Y3Ga4Ge2 in C2/m by r2SCAN meta-GGA -> mean interband ε2 from 800 to 2500 nm 19
SrMg4Au5 in P4/mmm by r2SCAN meta-GGA -> mean interband ε2 from 800 to 2500 nm 35